First-principles data

## Mg$_2$Pd in I4/mcm
DFT-LDA results
remark: doubtful
electronic DOS in a window of about ±0.2 eV centered on the Fermi energy: 0.262 states/eV per atom

## Al$_6$IrRuTi in P4mm
DFT-LDA results
electronic DOS in a window of about ±0.2 eV centered on the Fermi energy: 0.527 states/eV per atom

## CoIrGe2 in Pmn21, -2% uniaxial strain along [010]
MS-PBEl results
electronic DOS in a window of about ±0.2 eV centered on the Fermi energy: 0.678 states/eV per atom

## V2S3Te in P3m1, on the lattice of Ge2S3Te
HSE results
electronic DOS in a window of about ±0.2 eV centered on the Fermi energy: 0.184 states/eV per atom
near-E$_F$ spin polarization: 54.59 %
maximum local spin moment: 1.663 Bohr magnetons

## MgLaZn₂Ga in I4̄m2, tetragonal
TM results
electronic DOS in a window of about ±0.2 eV centered on the Fermi energy: 0.557 states/eV per atom

## ordered TiS$_{0.5}$Se$_{1.5}$ in Pm, under uniaxial strain of +3% in the [100] direction, other dimensions fixed
rVV10 results
electronic DOS in a window of about ±0.2 eV centered on the Fermi energy: 0.261 states/eV per atom
strain energy: 2.103 meV atom⁻¹
longitudinal stress in uniaxial tension (+) or compression (−): 1.007 GPa

## AgPt$_2$Sc in P4/mmm
HSE results
remark: doubtful
electronic DOS in a window of about ±0.2 eV centered on the Fermi energy: 0.292 states/eV per atom
average Fermi velocity: 5.649 10⁵ m/s

## Ag$_5$Cu$_3$ in P4/mmm, uniaxial strain ∥ [110]: +1.5%
DFT-LDA results
electronic DOS in a window of about ±0.2 eV centered on the Fermi energy: 0.280 states/eV per atom

## Cu$_2$PdSn$_2$ in P$\bar{6}$m2
r²SCAN results
electronic DOS in a window of about ±0.2 eV centered on the Fermi energy: 0.264 states/eV per atom
orientationally averaged unscreened plasma frequency: 5.874 eV
basal-plane Drude plasma energy ħω_p: 6.224 eV
Drude plasma frequency for light polarized along c: 5.102 eV
direction-averaged ρλ: 13.96 10⁻¹⁶ Ω m²
basal-plane ρλ: 12.82 10⁻¹⁶ Ω m²

## CuInMgY in F$\bar{4}$3m, with the lattice vectors of MgYAgCu
LAK results
electronic DOS in a window of about ±0.2 eV centered on the Fermi energy: 0.310 states/eV per atom
average Fermi velocity: 8.388 10⁵ m/s

## CuNiSb$_2$Sr$_2$ in P$\bar{6}$m2, +2.4% biaxial strain in (0001), no Poisson relaxation
HISS+SOC results
electronic DOS in a window of about ±0.2 eV centered on the Fermi energy: 0.228 states/eV per atom
strain energy: 14.88 meV atom⁻¹
direction-averaged in-plane stress σ$_{ip}$ (positive for tension): 3.635 GPa

## Hf3TaO in Pm-3m, +3% uniaxial strain along [110]
HISS+SOC results
electronic DOS in a window of about ±0.2 eV centered on the Fermi energy: 0.341 states/eV per atom
strain energy: 13.28 meV atom⁻¹
longitudinal stress in uniaxial tension (+) or compression (−): 7.657 GPa

## HfN$_3$RuZr in P3m1
DFT-LDA results
electronic DOS in a window of about ±0.2 eV centered on the Fermi energy: 0.365 states/eV per atom

## CaCuP in P6$_3$/mmc
AM05 results
remark: doubtful: the average over energy may be far from the value at the Fermi level itself, and can even change the other way
electronic DOS in a window of about ±0.2 eV centered on the Fermi energy: 0.149 states/eV per atom

## TaV$_5$ in Cmmm
r²SCAN results
electronic DOS in a window of about ±0.2 eV centered on the Fermi energy: 1.590 states/eV per atom
orientationally averaged unscreened plasma frequency: 6.104 eV
direction-averaged ρλ: 5.038 10⁻¹⁶ Ω m²

## HfSe$_2$Te$_2$Ti in P3m1, under biaxial strain of -1% in the (0001) plane
r2SCAN-L results
electronic DOS in a window of about ±0.2 eV centered on the Fermi energy: 0.300 states/eV per atom

## YZn6Sb in P4/mmm
optPBE-vdW results
electronic DOS in a window of about ±0.2 eV centered on the Fermi energy: 0.457 states/eV per atom

## CuSi$_2$Ta in P4/nmm
GGA-PBEsol results
electronic DOS in a window of about ±0.2 eV centered on the Fermi energy: 0.182 states/eV per atom
G$_{Hill}$: 110.7 GPa
E$_{VRH}$: 276.6 GPa
elastic stiffness constant C$_{11}$: 312.4 GPa
elastic stiffness constant C$_{12}$: 146.5 GPa
elastic stiffness constant C$_{13}$: 119.0 GPa

## Ru$_3$Ta$_4$W in I4/mmm
HSEsol results
electronic DOS in a window of about ±0.2 eV centered on the Fermi energy: 0.560 states/eV per atom

## In3GaBi4 in I-42m, on the lattice of In3GaSb4
GGA-PBEsol results
electronic DOS in a window of about ±0.2 eV centered on the Fermi energy: 0.062 states/eV per atom

## WZr$_3$ in Immm
r²SCAN results
electronic DOS in a window of about ±0.2 eV centered on the Fermi energy: 0.969 states/eV per atom
average Fermi velocity: 3.881 10⁵ m/s
orientationally averaged unscreened plasma frequency: 4.706 eV
direction-averaged ρλ: 10.71 10⁻¹⁶ Ω m²

## Ba$_3$InO in Pm$\bar{3}$m, +3% biaxial strain in (001), no Poisson relaxation
rev-vdW-DF2 results
electronic DOS in a window of about ±0.2 eV centered on the Fermi energy: 0.999 states/eV per atom

## Au$_3$Y$_4$Zn in P4/mmm
GGA-PBEsol results
electronic DOS in a window of about ±0.2 eV centered on the Fermi energy: 0.643 states/eV per atom
G$_{Hill}$: 35.74 GPa
E$_{VRH}$: 94.30 GPa
elastic stiffness constant C$_{11}$: 126.5 GPa
elastic stiffness constant C$_{12}$: 67.47 GPa
elastic stiffness constant C$_{13}$: 66.67 GPa

## Sc2ZrGaC in P4/mmm
BEEF-vdW results
electronic DOS in a window of about ±0.2 eV centered on the Fermi energy: 0.410 states/eV per atom

## HfCo3Zn2 in P4/mmm, on the lattice of VCo3Zn2
HSEsol results
electronic DOS in a window of about ±0.2 eV centered on the Fermi energy: 0.300 states/eV per atom

## BaCd2AgGe in I4mm
GGA-PBEsol results
electronic DOS in a window of about ±0.2 eV centered on the Fermi energy: 0.367 states/eV per atom
G$_{Hill}$: 27.09 GPa
E$_{VRH}$: 69.98 GPa
elastic stiffness constant C$_{11}$: 99.29 GPa
elastic stiffness constant C$_{12}$: 19.43 GPa
elastic stiffness constant C$_{13}$: 44.82 GPa

## LaSbScTe in R3m
rev-vdW-DF2 results
electronic DOS in a window of about ±0.2 eV centered on the Fermi energy: 0.475 states/eV per atom
average Fermi velocity: 5.466 10⁵ m/s

## Al$_6$RuTi in P4/mmm
HSE results
electronic DOS in a window of about ±0.2 eV centered on the Fermi energy: 0.321 states/eV per atom
G$_{Hill}$: 81.54 GPa
E$_{VRH}$: 203.2 GPa
elastic stiffness constant C$_{11}$: 233.3 GPa
elastic stiffness constant C$_{12}$: 76.06 GPa
elastic stiffness constant C$_{13}$: 93.00 GPa

## ordered ScP$_{0.25}$Sb$_{0.75}$ in Cmmm
r²SCAN results
electronic DOS in a window of about ±0.2 eV centered on the Fermi energy: 0.150 states/eV per atom

## B2 RuTi
HSE results
electronic DOS in a window of about ±0.2 eV centered on the Fermi energy: 0.162 states/eV per atom
average Fermi velocity: 8.207 10⁵ m/s

## CaCuGe in P6$_3$/mmc
GAM results
remark: doubtful: it relaxed to a cell whose proportions differ from the given one's by over 8%
electronic DOS in a window of about ±0.2 eV centered on the Fermi energy: 0.431 states/eV per atom

## Cd$_2$Cu$_2$MgSr in P$\bar{3}$m1
r2SCAN-L results
electronic DOS in a window of about ±0.2 eV centered on the Fermi energy: 0.442 states/eV per atom